Relaxed structures from a DFT study of Ga on Al's site at the Sb core of the 30° Shockley partial in AlSb (F-43m)

They can include metastable forms and reference structures, such as a clean host or a free molecule. Learned potentials proposed many of the starting structures, and made any amorphous part.

The defect in the dipole's cell (Al287GaSb288, charge +2), relaxed in r2SCAN:
576
Lattice="23.3494 -21.4254 1.0394 22.1577 21.4254 -0.9375 0 0 17.4789" pbc="T T T"
Sb 13.609 10.25 -0.401
Al 16.15 11.129 -0.265
Al 31.294 11.138 -0.33
Sb 18.727 6.686 -0.213
Sb 26.309 6.67 -0.179
Al 21.256 7.564 -0.178
Al 28.825 7.554 -0.237
Sb 21.227 10.241 -0.196
Sb 28.789 10.226 -0.244
Al 23.752 11.123 -0.191
Sb 16.18 13.813 -0.237
Sb 23.754 13.801 -0.154
Al 18.718 14.697 -0.164
Al 26.272 14.689 -0.187
Sb 23.871 3.107 -0.09
Al 18.798 4.013 -0.138
Al 26.386 3.997 -0.115
Sb 18.791 17.377 -0.068
Sb 26.302 17.366 -0.105
Al 24.002 0.435 0.042
Al 16.569 0.458 0.047
Al 21.328 18.283 -0.046
Sb 14.113 -0.487 0.133
Al 14.139 -3.168 0.295
Al 29.272 -3.12 0.257
Sb 31.911 -7.562 0.423
Sb 34.462 -3.914 0.418
Al 11.682 -6.868 0.495
Al 34.442 -6.619 0.525
Sb 11.71 -4.237 0.501
Sb 9.134 -7.632 0.639
Al 6.65 -3.148 0.764
Al 37.02 -3.073 0.908
Sb 6.697 -0.456 0.926
Al 4.249 0.489 1.042
Sb 44.9 -0.46 1.165
Al 42.399 0.449 1.237
Sb 4.609 3.145 1.316
Sb 37.195 -0.413 1.381
Al 7.179 4.013 1.389
Sb 7.238 6.692 1.494
Al 37.578 4.079 1.617
Sb 37.623 6.74 1.664
Al 9.789 7.548 1.702
Sb 12.439 3.074 1.825
Sb 35.075 3.25 1.816
Al 32.587 7.619 1.809
Sb 32.568 10.278 1.832
Al 12.342 11.17 1.761
Sb 14.908 6.683 1.867
Sb 30.095 6.677 1.941
Sb 17.427 10.248 1.933
Al 27.529 11.114 1.948
Sb 10.434 -0.671 1.984
Al 14.966 4.006 1.953
Al 30.162 4.002 2.009
Sb 22.523 6.674 2.015
Al 17.444 7.569 1.958
Al 25.045 7.557 2.006
Sb 25.011 10.231 1.991
Al 19.959 11.13 1.987
Sb 19.976 13.81 2.025
Sb 27.519 13.786 1.981
Al 22.503 14.698 2.04
Sb 32.742 -0.459 2.121
Sb 20.074 3.117 2.069
Sb 27.654 3.106 2.073
Al 22.597 4 2.083
Sb 22.561 17.377 2.135
Al 25.085 18.283 2.107
Sb 25.303 -0.457 2.222
Al 20.236 0.447 2.245
Al 27.815 0.434 2.184
Sb 17.727 -0.448 2.291
Al 12.817 0.448 2.252
Sb 20.4 -18.296 2.395
Al 22.92 -17.386 2.352
Sb 22.994 -14.711 2.444
Sb 22.93 -4.012 2.377
Al 17.875 -3.122 2.403
Al 25.453 -3.129 2.383
Al 17.974 -13.803 2.509
Al 25.523 -13.82 2.452
Sb 17.979 -11.133 2.537
Sb 25.548 -11.143 2.484
Al 28.081 -10.259 2.531
Al 20.496 -10.246 2.486
Sb 20.472 -7.572 2.468
Sb 28.073 -7.581 2.502
Al 22.994 -6.687 2.451
Sb 15.372 -4.03 2.498
Sb 30.564 -4.014 2.482
Al 33.09 -3.082 2.535
Al 15.42 -6.706 2.55
Al 30.606 -6.691 2.583
Al 10.398 -3.283 2.615
Al 35.053 0.712 2.632
Sb 33.164 -11.18 2.69
Al 12.935 -10.287 2.676
Sb 12.92 -7.623 2.708
Sb 35.713 -7.558 2.74
Al 7.872 -6.756 2.837
Sb 7.884 -4.092 2.901
Al 38.261 -6.705 2.977
Al 8.163 0.458 2.996
Sb 38.323 -4.023 3.071
Al 40.882 -3.146 3.162
Sb 3.08 -0.459 3.234
Al 0.588 0.462 3.3
Sb 41.151 -0.475 3.402
Al 38.65 0.398 3.52
Sb 8.501 3.084 3.558
Sb 38.803 3.099 3.756
Al 11.078 3.913 3.942
Sb 11.073 6.616 3.916
Al 36.367 7.611 3.866
Al 33.872 4.176 4.009
Sb 33.83 6.814 4.001
Al 13.607 7.553 4.029
Sb 13.609 10.248 3.97
Al 31.309 11.139 4.036
Al 28.832 7.567 4.129
Sb 28.796 10.239 4.123
Al 16.147 11.135 4.106
Sb 16.17 13.821 4.137
Sb 16.254 3.115 4.178
Sb 31.428 3.102 4.182
Al 18.789 4.002 4.236
Sb 18.721 6.678 4.158
Sb 26.318 6.673 4.188
Al 21.251 7.561 4.193
Sb 21.228 10.239 4.173
Al 23.753 11.126 4.179
Sb 23.764 13.806 4.214
Al 18.709 14.698 4.211
Al 26.286 14.697 4.182
Al 31.524 0.406 4.332
Sb 23.874 3.11 4.277
Al 26.388 3.998 4.251
Sb 18.771 17.378 4.314
Sb 26.341 17.379 4.264
Al 21.307 18.281 4.329
Sb 21.535 -0.451 4.417
Sb 29.021 -0.463 4.414
Al 24.04 0.438 4.398
Al 16.405 0.45 4.445
Sb 24.165 -18.287 4.535
Al 26.703 -17.381 4.547
Al 19.144 -17.396 4.593
Sb 26.782 -14.706 4.641
Al 21.734 -13.819 4.635
Sb 24.26 -7.577 4.645
Sb 19.149 -4.016 4.585
Sb 26.731 -4.021 4.591
Al 21.661 -3.124 4.553
Al 29.258 -3.126 4.633
Sb 13.876 -0.469 4.561
Sb 19.216 -14.718 4.679
Al 29.323 -13.822 4.708
Sb 21.753 -11.141 4.669
Sb 29.36 -11.14 4.729
Al 16.721 -10.254 4.732
Al 24.278 -10.253 4.665
Sb 16.698 -7.584 4.72
Al 19.21 -6.69 4.654
Al 26.79 -6.697 4.673
Al 14.098 -3.138 4.673
Sb 14.215 -11.158 4.83
Al 31.901 -10.253 4.85
Sb 31.916 -7.558 4.792
Sb 34.482 -3.911 4.782
Al 11.625 -6.694 4.876
Al 34.45 -6.617 4.891
Sb 11.589 -3.997 4.889
Sb 9.129 -7.618 5.008
Al 6.709 -3.154 5.131
Sb 6.975 -0.472 5.236
Al 35.111 0.712 5.248
Al 37.062 -3.105 5.259
Al 4.447 0.458 5.372
Sb 44.82 -0.46 5.56
Al 42.321 0.452 5.644
Sb 37.43 -0.48 5.729
Sb 4.638 3.13 5.675
Al 7.197 4.005 5.739
Sb 7.248 6.687 5.851
Al 37.604 4.082 5.954
Sb 37.631 6.742 6.033
Sb 35.116 3.228 6.141
Al 9.795 7.549 6.064
Al 12.342 11.172 6.13
Sb 12.398 3.049 6.217
Sb 14.896 6.665 6.242
Al 32.581 7.628 6.212
Sb 32.566 10.285 6.215
Al 14.944 3.982 6.331
Al 30.151 4.007 6.347
Sb 30.088 6.682 6.31
Al 17.435 7.558 6.328
Sb 17.423 10.24 6.299
Al 27.529 11.11 6.319
Sb 20.081 3.117 6.436
Sb 27.646 3.107 6.443
Sb 22.526 6.674 6.383
Al 25.048 7.556 6.372
Sb 25.01 10.23 6.36
Al 19.957 11.124 6.355
Sb 19.978 13.804 6.39
Sb 27.514 13.781 6.357
Al 22.506 14.697 6.405
Sb 32.959 -0.399 6.478
Al 22.603 4 6.451
Sb 22.568 17.376 6.493
Al 25.091 18.288 6.463
Sb 17.759 -0.454 6.593
Sb 25.271 -0.461 6.613
Al 20.26 0.448 6.578
Al 27.773 0.433 6.585
Al 22.908 -17.384 6.726
Sb 20.384 -18.295 6.77
Sb 22.989 -14.709 6.815
Al 25.517 -13.811 6.823
Sb 20.47 -7.572 6.844
Al 22.991 -6.688 6.825
Sb 15.378 -4.037 6.84
Sb 22.924 -4.014 6.753
Sb 30.59 -3.991 6.847
Al 17.879 -3.126 6.758
Al 25.447 -3.131 6.757
Al 12.664 0.431 6.804
Al 17.98 -13.8 6.876
Sb 17.98 -11.13 6.912
Sb 25.549 -11.135 6.854
Al 28.084 -10.251 6.903
Al 20.497 -10.245 6.859
Sb 28.083 -7.571 6.871
Al 15.426 -6.71 6.905
Al 33.122 -3.048 6.892
Al 12.935 -10.291 7.013
Sb 12.924 -7.629 7.005
Al 30.619 -6.675 6.951
Sb 33.166 -11.181 7.057
Sb 35.709 -7.556 7.113
Al 7.867 -6.766 7.216
Al 10.374 -3.278 7.194
Sb 7.863 -4.106 7.307
Al 38.254 -6.701 7.359
Sb 38.305 -4.017 7.47
Al 40.861 -3.136 7.545
Sb 3.125 -0.452 7.526
Al 0.627 0.463 7.616
Al 8.001 0.488 7.552
Sb 10.368 -0.661 7.808
Sb 41.056 -0.457 7.826
Al 38.547 0.471 7.977
Sb 8.462 3.116 7.95
Sb 38.784 3.146 8.14
Al 36.364 7.617 8.233
Al 11.055 3.928 8.324
Sb 11.063 6.627 8.289
Sb 13.609 10.25 8.339
Al 33.87 4.055 8.354
Sb 33.855 6.726 8.36
Al 13.602 7.556 8.399
Al 31.294 11.139 8.409
Sb 16.275 3.115 8.544
Sb 31.393 3.131 8.54
Sb 18.727 6.687 8.526
Al 28.825 7.554 8.503
Sb 21.227 10.241 8.544
Sb 28.789 10.226 8.495
Al 16.15 11.129 8.474
Al 23.752 11.123 8.548
Sb 16.18 13.813 8.503
Al 31.607 0.468 8.621
Sb 23.871 3.108 8.65
Al 18.799 4.013 8.601
Al 26.387 3.997 8.624
Sb 26.309 6.67 8.56
Al 21.256 7.565 8.561
Sb 23.753 13.801 8.586
Al 18.718 14.697 8.575
Al 26.272 14.689 8.553
Sb 26.298 17.366 8.637
Sb 29.098 -0.452 8.748
Sb 18.791 17.377 8.672
Al 21.328 18.283 8.694
Sb 21.489 -0.45 8.799
Al 24.002 0.435 8.782
Al 16.572 0.459 8.787
Sb 24.174 -18.287 8.894
Al 26.712 -17.384 8.902
Al 21.647 -3.123 8.925
Sb 14.117 -0.487 8.874
Al 19.142 -17.391 8.971
Sb 26.786 -14.709 9.001
Al 21.734 -13.817 9.008
Sb 21.757 -11.14 9.039
Al 24.281 -10.251 9.037
Sb 24.267 -7.574 9.014
Al 19.197 -6.687 9.026
Al 26.797 -6.69 9.041
Sb 19.132 -4.011 8.958
Sb 26.742 -4.014 8.957
Al 14.141 -3.169 9.039
Al 29.272 -3.12 8.996
Sb 19.215 -14.713 9.052
Al 29.329 -13.832 9.071
Sb 29.361 -11.148 9.096
Al 16.709 -10.253 9.103
Sb 16.681 -7.58 9.094
Sb 14.192 -11.138 9.201
Al 31.9 -10.257 9.218
Sb 31.911 -7.562 9.162
Al 11.685 -6.866 9.24
Sb 34.462 -3.914 9.157
Al 34.442 -6.619 9.264
Sb 11.71 -4.236 9.25
Sb 9.135 -7.631 9.378
Al 6.644 -3.148 9.505
Al 37.02 -3.073 9.648
Sb 6.697 -0.456 9.666
Al 4.249 0.49 9.781
Sb 44.9 -0.46 9.904
Al 42.399 0.449 9.977
Sb 37.195 -0.413 10.12
Sb 4.608 3.146 10.055
Al 7.177 4.016 10.129
Sb 7.237 6.694 10.233
Al 37.579 4.079 10.356
Sb 37.623 6.74 10.403
Al 9.789 7.549 10.441
Al 32.587 7.618 10.548
Al 12.342 11.17 10.5
Sb 12.439 3.075 10.564
Sb 35.075 3.249 10.555
Sb 14.909 6.684 10.607
Sb 32.568 10.278 10.571
Sb 10.435 -0.668 10.734
Al 14.966 4.006 10.692
Al 30.162 4.002 10.749
Sb 30.095 6.677 10.68
Al 17.444 7.569 10.698
Al 25.046 7.557 10.745
Sb 17.427 10.248 10.672
Sb 25.011 10.232 10.73
Al 19.959 11.13 10.726
Al 27.53 11.114 10.688
Sb 27.52 13.787 10.72
Sb 20.075 3.117 10.809
Sb 27.655 3.106 10.813
Al 22.598 4 10.822
Sb 22.524 6.674 10.755
Sb 19.976 13.81 10.764
Al 22.503 14.698 10.78
Al 25.085 18.283 10.849
Sb 32.742 -0.459 10.861
Al 27.816 0.434 10.924
Sb 22.561 17.377 10.875
Sb 25.303 -0.457 10.961
Sb 17.73 -0.448 11.031
Al 12.82 0.449 10.991
Al 20.238 0.448 10.984
Sb 20.4 -18.296 11.135
Al 22.92 -17.386 11.092
Sb 22.93 -4.012 11.116
Al 17.876 -3.122 11.145
Al 25.453 -3.129 11.122
Sb 22.994 -14.711 11.183
Al 17.974 -13.803 11.248
Al 25.523 -13.82 11.191
Sb 25.548 -11.143 11.223
Al 20.497 -10.246 11.225
Sb 20.472 -7.572 11.207
Sb 28.073 -7.581 11.241
Al 22.994 -6.687 11.19
Sb 15.374 -4.03 11.241
Sb 30.564 -4.014 11.222
Sb 17.98 -11.133 11.276
Al 28.082 -10.259 11.271
Al 15.42 -6.705 11.29
Al 30.606 -6.691 11.323
Al 33.09 -3.082 11.275
Sb 33.165 -11.18 11.43
Al 12.936 -10.288 11.417
Al 10.399 -3.28 11.364
Al 35.053 0.712 11.372
Sb 12.921 -7.625 11.451
Sb 35.713 -7.558 11.48
Al 7.873 -6.756 11.576
Sb 7.885 -4.092 11.639
Al 38.261 -6.705 11.716
Al 8.162 0.462 11.736
Sb 38.323 -4.022 11.811
Al 40.882 -3.146 11.901
Sb 3.08 -0.459 11.973
Al 0.588 0.462 12.04
Sb 41.151 -0.475 12.142
Al 38.651 0.398 12.259
Sb 8.5 3.086 12.298
Sb 38.803 3.098 12.495
Al 36.368 7.61 12.606
Al 11.078 3.912 12.682
Al 33.872 4.176 12.749
Sb 11.073 6.616 12.655
Sb 33.831 6.814 12.741
Sb 13.609 10.248 12.71
Al 13.607 7.553 12.768
Al 16.147 11.135 12.846
Al 31.309 11.137 12.775
Sb 16.254 3.115 12.917
Sb 31.428 3.102 12.921
Sb 18.721 6.678 12.898
Sb 26.318 6.673 12.927
Al 21.251 7.562 12.932
Al 28.832 7.567 12.869
Sb 21.228 10.24 12.913
Sb 28.796 10.239 12.863
Al 23.754 11.126 12.918
Sb 16.17 13.821 12.877
Al 26.287 14.697 12.921
Sb 23.875 3.11 13.016
Al 18.789 4.002 12.975
Al 26.388 3.998 12.991
Sb 23.765 13.806 12.954
Al 18.709 14.698 12.95
Sb 26.345 17.378 13.005
Al 24.041 0.439 13.138
Al 31.524 0.406 13.072
Sb 18.771 17.378 13.054
Al 21.306 18.281 13.07
Sb 21.536 -0.451 13.158
Sb 29.022 -0.463 13.154
Al 16.407 0.451 13.184
Sb 24.165 -18.287 13.274
Al 19.144 -17.396 13.332
Al 26.703 -17.381 13.287
Sb 19.151 -4.016 13.325
Sb 26.731 -4.021 13.33
Al 21.662 -3.124 13.292
Sb 13.879 -0.469 13.3
Sb 19.216 -14.718 13.418
Sb 26.782 -14.706 13.38
Al 21.734 -13.819 13.375
Al 29.322 -13.822 13.449
Sb 21.753 -11.141 13.408
Al 24.278 -10.253 13.405
Sb 24.26 -7.577 13.384
Al 19.211 -6.69 13.394
Al 26.79 -6.697 13.412
Al 14.094 -3.138 13.416
Al 29.259 -3.126 13.373
Sb 29.36 -11.14 13.469
Al 16.722 -10.254 13.472
Sb 16.698 -7.584 13.46
Sb 31.916 -7.558 13.531
Sb 34.482 -3.91 13.521
Sb 14.216 -11.161 13.57
Al 31.901 -10.253 13.59
Al 11.624 -6.693 13.618
Al 34.45 -6.617 13.63
Sb 11.584 -3.997 13.642
Sb 9.129 -7.62 13.746
Al 6.714 -3.154 13.869
Al 37.062 -3.105 13.998
Sb 6.975 -0.472 13.974
Al 35.111 0.712 13.987
Al 4.447 0.458 14.112
Sb 44.82 -0.46 14.3
Al 42.321 0.452 14.384
Sb 4.639 3.13 14.415
Sb 37.43 -0.48 14.468
Al 7.197 4.004 14.48
Sb 7.249 6.686 14.592
Al 37.604 4.081 14.694
Sb 37.631 6.741 14.773
Al 9.795 7.548 14.804
Sb 35.116 3.228 14.881
Al 12.341 11.172 14.87
Sb 12.397 3.046 14.957
Sb 14.895 6.664 14.981
Sb 30.088 6.682 15.049
Al 32.581 7.627 14.951
Sb 17.423 10.239 15.039
Sb 32.566 10.285 14.954
Al 14.942 3.98 15.07
Al 30.151 4.007 15.086
Sb 22.527 6.675 15.122
Al 17.434 7.558 15.068
Al 25.048 7.556 15.111
Sb 25.011 10.231 15.099
Al 19.957 11.123 15.094
Al 27.53 11.111 15.058
Sb 19.979 13.804 15.129
Sb 27.516 13.783 15.096
Al 22.506 14.697 15.144
Sb 32.959 -0.399 15.218
Sb 20.081 3.117 15.176
Sb 27.646 3.107 15.183
Al 22.603 4.001 15.191
Sb 22.569 17.376 15.233
Al 25.092 18.288 15.202
Sb 17.759 -0.453 15.333
Al 20.26 0.448 15.317
Al 27.773 0.433 15.325
Sb 25.271 -0.461 15.352
Sb 20.384 -18.295 15.51
Al 22.908 -17.384 15.466
Sb 22.925 -4.014 15.493
Al 17.88 -3.126 15.498
Al 25.447 -3.131 15.496
Al 12.661 0.425 15.54
Sb 22.989 -14.709 15.554
Al 17.98 -13.8 15.615
Al 25.517 -13.811 15.563
Sb 25.549 -11.135 15.593
Al 28.084 -10.251 15.643
Al 20.498 -10.245 15.599
Sb 20.47 -7.572 15.584
Sb 28.083 -7.57 15.611
Al 15.426 -6.711 15.645
Al 22.991 -6.688 15.564
Sb 15.38 -4.037 15.579
Sb 30.59 -3.991 15.586
Al 33.122 -3.048 15.632
Sb 17.981 -11.131 15.651
Sb 12.925 -7.632 15.743
Al 30.619 -6.675 15.69
Sb 33.166 -11.181 15.797
Al 12.936 -10.293 15.752
Sb 35.709 -7.556 15.853
Ga 10.374 -3.286 15.937
Al 7.871 -6.766 15.955
Sb 7.872 -4.104 16.043
Al 38.254 -6.701 16.098
Sb 38.304 -4.017 16.209
Al 40.861 -3.136 16.285
Sb 3.126 -0.452 16.265
Al 8.003 0.482 16.29
Al 0.627 0.463 16.355
Sb 10.367 -0.678 16.537
Sb 41.056 -0.457 16.565
Al 38.547 0.471 16.717
Sb 8.465 3.11 16.689
Sb 38.784 3.146 16.88
Sb 11.063 6.626 17.029
Al 36.364 7.616 16.973
Al 11.056 3.927 17.064
Al 33.87 4.055 17.094
Sb 33.855 6.726 17.1
Al 13.602 7.555 17.138
Sb 16.274 3.115 17.284
Sb 31.393 3.131 17.28
Al 31.607 0.468 17.36
Sb 21.489 -0.45 17.539
Sb 29.098 -0.452 17.488
Sb 24.175 -18.287 17.634
Al 26.713 -17.384 17.642
Al 19.142 -17.391 17.711
Sb 26.786 -14.709 17.74
Al 21.734 -13.817 17.747
Sb 19.132 -4.011 17.697
Sb 26.742 -4.014 17.697
Al 21.647 -3.123 17.664
Sb 19.215 -14.713 17.791
Al 29.329 -13.833 17.811
Sb 21.757 -11.14 17.779
Sb 29.361 -11.148 17.836
Al 16.709 -10.253 17.843
Al 24.282 -10.251 17.776
Sb 16.681 -7.58 17.833
Sb 24.267 -7.574 17.753
Al 19.197 -6.687 17.765
Al 26.797 -6.69 17.78
Sb 14.193 -11.139 17.94
Al 31.9 -10.257 17.958
